Computed values

| crystal | symmetry | system | method | remark | result |
|---|---|---|---|---|---|
| scheelite-type BaMoO4 | I41/a | Au substituting for Mo, 1 in 4 | PBEsol | - | total spin moment per cell 3 Bohr magnetons; largest single-site spin moment (m<sub>max</sub>) 0.575 Bohr magnetons |
| CuI<sub>2</sub>O<sub>6</sub> | P2<sub>1</sub>/m, monoclinic | neutral interstitial Cu (Cu<sub>i</sub>), calculated in a cell of 36 atoms | mBEEF | - | total spin moment per cell 3 Bohr magnetons; largest single-site spin moment (m<sub>max</sub>) 0.580 Bohr magnetons |
| Ca<sub>4</sub>Sr<sub>4</sub>Ba | I4/mmm, tetragonal | neutral interstitial N (N<sub>i</sub>), calculated in a cell of 27 atoms | r2SCAN | - | maximum host-atom displacement 0.510 Å |
| ZnBa<sub>2</sub> | I4/mmm, tetragonal | (110) surface plane, 5.7 Å slab | HSE06 | doubtful: it includes the strain energy of another functional's geometry | E<sub>surf</sub> 0.35 J m⁻² |
| AuNiSr<sub>3</sub> | C2/m, monoclinic | - | r²SCAN+rVV10 | - | average volume per atom 33.9 Å³/atom |
| InNi<sub>5</sub> | Cmmm, orthorhombic | - | r2SCAN | doubtful | average volume per atom 11.9 Å³/atom |
| Ag<sub>5</sub>Zr | P4/mmm, tetragonal | - | r²SCAN+SOC | - | DOS near E<sub>F</sub> (about ±0.2 eV) 0.476 states/eV per atom |
| ZrTi2SnSe8 | C2/m | - | rVV10 | - | DOS near E<sub>F</sub> (about ±0.4 eV) 0.341 states/eV per atom; Voigt–Reuss–Hill shear modulus 16.37 GPa; Hill-averaged Young's modulus 42.68 GPa; polycrystalline Poisson's ratio ν (Hill average) 0.303 |
| Ba3NiO4 | R-3c | Sn substituting for Ni, 1 in 4 | r²SCAN+rVV10 | - | calculated largest E<sub>g</sub> near the Fermi energy 1.315 eV; calculated HOMO-LUMO gap 1.315 eV |
| Cu<sub>2</sub>NpGe<sub>2</sub> | I4/mmm, tetragonal | Mn at the Cu position (Mn<sub>Cu</sub>), 1/10 substitution | r2SCAN | - | total spin moment per cell 23.34 Bohr magnetons; largest single-site spin moment (m<sub>max</sub>) 3.861 Bohr magnetons |
| Nb<sub>3</sub>TiC<sub>2</sub>N<sub>2</sub> | R3m, rhombohedral | neutral interstitial H (H<sub>i</sub>), relative to the pure elements, supercell of 32 atoms | HSE06 | doubtful: it includes the strain energy of another functional's geometry | E<sub>form</sub> 1.66 eV |
| CdHgZn3Te5 | R3m | (11-20) surface, 8.8 Å film | PBEsol | - | CBM depth below vacuum 3.80 eV |
| RuAlCo<sub>8</sub>Ni<sub>6</sub> | I4/mmm, tetragonal | - | r2SCAN | - | calculated band-gap energy 0.00 eV |
| AuCaSrAsO<sub>6</sub> | Cm, monoclinic | - | LDA | doubtful: it includes the strain energy of another functional's geometry | ΔE<sub>f</sub> -2.11 eV/atom |
| CoRhTa<sub>2</sub> | Pmmm, orthorhombic | - | PET-OMat-S (machine-learned potential) | - | average volume per atom 15.1 Å³/atom |
| RhKSe<sub>2</sub> | R-3m, rhombohedral | - | PBEsol | - | Voigt–Reuss–Hill shear modulus 30.63 GPa; Hill-averaged Young's modulus 78.07 GPa; elastic stiffness constant C<sub>11</sub> 127.6 GPa; elastic stiffness constant C<sub>12</sub> 39.59 GPa |
| CuNi<sub>2</sub>Co<sub>2</sub> | P-3m1, trigonal | (10-10) surface plane, 6.4 Å slab | r2SCAN | - | net magnetic moment μ 1.03 μB/atom |
| Pt<sub>4</sub>TiSe<sub>8</sub>Te<sub>2</sub> | P3m1, trigonal | neutral Ti antisite on the Pt site (Ti<sub>Pt</sub>) (site 4 of 4), calculated in a cell of 45 atoms | mBEEF | - | DOS near E<sub>F</sub> (about ±0.4 eV) 0.389 states/eV per atom; spin polarisation near the Fermi level 12.15 %; total spin moment per cell 0.379 Bohr magnetons; largest single-site spin moment (m<sub>max</sub>) 0.162 Bohr magnetons |
| Al<sub>2</sub>Pd<sub>8</sub>Sb | C2/m, monoclinic | - | PBEsol | - | ΔE<sub>f</sub> -0.60 eV/atom |
| MgB<sub>7</sub> | C2/m, monoclinic | O at the B position (O<sub>B</sub>) (site 1 of 5), 1/56 substitution | r2SCAN | - | unit-cell parameter a 10.09 Å; b lattice parameter 10.45 Å; c-axis lattice parameter 5.997 Å; ΔV<sub>atom</sub>/V<sub>atom</sub> 0.957 % |
| Sc<sub>2</sub>Se<sub>3</sub> | P-3m1, trigonal | - | LDA | doubtful: it includes the strain energy of another functional's geometry | ΔE<sub>f</sub> -1.75 eV/atom |
| AgRb<sub>2</sub>Cl<sub>7</sub> | C2/m, monoclinic | - | PBEsol | - | speed of sound (shear waves, polycrystal) 1.240 km s⁻¹; Debye temperature Θ<sub>D</sub> from the average sound velocity 134.4 K |
| VWTaC3 | P3m1 | (11-20) surface, 7.6 Å film | rev-vdW-DF2 | - | calculated band-gap energy 0.00 eV |
| AuCoF6 | P-1 | - | TASK | - | largest single-site spin moment (m<sub>max</sub>) 3.221 Bohr magnetons |